Computed values

Tl2SeO3 in C2/m was studied in r2SCAN+rVV10, where its formation energy from the elements equals -0.92 eV per atom.
cubic WSI in F-43m was studied in r2SCAN, of the electrons alone, where its refractive index n equals 2.858 and its Δn equals 0.000.
Within r2SCAN, monoclinic ZnCdNa2F6 in P21/c is found to have a formation energy from the elements of -2.71 eV per atom.
Within r2SCAN+rVV10, LiGeBr3 in R-3 (gap: G0W0, wavelength: 589, thickness: 500) is found to have a computed Kane energy parameter of the lowest vertical band-to-band transition of 1.02 eV.
orthorhombic LaAsTe in Pnma was studied in r2SCAN, where its electronic contribution to the dielectric constant from r2SCAN equals 16.69.
Within r2SCAN+rVV10, rhombohedral Ge2TeSe in R3m is found to have a formation energy from the elements of -0.14 eV per atom.
KLiCdO2 in P21/c was studied in r2SCAN+rVV10, where its magnetic moment per atom equals 0.00 μB/atom.
tetragonal MoGeSi in P4/nmm was studied in r2SCAN, where its V/N equals 15.0 Å³ per atom.
Within r2SCAN+rVV10, phenakite (beryllium orthosilicate) (remark: without LO-TO splitting) is found to have a highest phonon wavenumber at q = 0 (without LO–TO splitting) of 1035 1/cm.
hexagonal Zn4NaSbTe3 in P63mc was studied in r2SCAN, where its density equals 5.36 g/cm3, its E_hull (compound itself excluded from the hull) equals 42 meV atom⁻¹ and its E_coh per atom equals 2.29 eV per atom.
Li2CdS2 in P-3m1 was studied in r2SCAN+rVV10, where its computed band gap equals 3.07 eV.
tetragonal Pb3In10Te3 in P4/mmm was studied in r2SCAN+rVV10, where its formation energy from the elements equals -0.13 eV per atom.
cubic BiRbO3 in Pm-3m was studied in r2SCAN, where its spectral bandwidth of optical hyperbolicity equals 0.00 eV, its CIELAB chroma C*ab equals 15, its lightness L* equals 52, its a* (redness/greenness) equals -14, its CIE b* equals 4 and its minimum plasma energy over polarizations equals 2.51 eV.
BiBO3 in R-3c was studied in HSE06, where its computed minimum direct energy gap equals 4.50 eV, its density equals 6.83 g/cm3 and its E_hull (compound itself excluded from the hull) equals 21 meV atom⁻¹.
tetragonal Ru2YB2C in I4/mmm was studied in r2SCAN, where its formation energy from the elements equals -0.37 eV per atom.
tetragonal TiZnRb2O4 in I-4 was studied in r2SCAN, where its magnetic moment per atom equals 0.00 μB/atom.
tetragonal ZnRbP in P4/nmm was studied in r2SCAN+rVV10, averaged at 300 K, where its direction-averaged hole mass equals 0.50 m0.
Within r2SCAN+rVV10, trigonal yttrium oxide carbodiimide (Y2O2(CN2)) in P-3m1 is found to have a magnetic moment per atom of 0.00 μB/atom.
Within r2SCAN, sulvanite-type copper tantalum selenide in P-43m is found to have a V/N of 22.8 Å³ per atom.
Within r2SCAN, cubic Pb3TlSe3S in Pm-3m is found to have a V/N of 28.3 Å³ per atom.
Within r2SCAN, tetragonal strontium disulfide (SrS2) in I4/mcm is found to have a density of 3.50 g/cm3 and an E_hull (compound itself excluded from the hull) of 21 meV atom⁻¹.
Within HSE06, LiLuTi2O6 in R3 is found to have an optical dielectric constant of 4.13, a lowest Γ-point optical vibrational wavenumber of 116 1/cm and a top of the phonon spectrum at Γ with the LO–TO correction applied of 815 1/cm.
Within DD-r2SCANH with spin-orbit coupling, KScMo2O8 in P-3m1 is found to have a computed band gap of 6.88 eV.
Within r2SCAN+rVV10, ZrSe2Cl2 in C2/m is found to have a magnetic moment per atom of 0.00 μB/atom.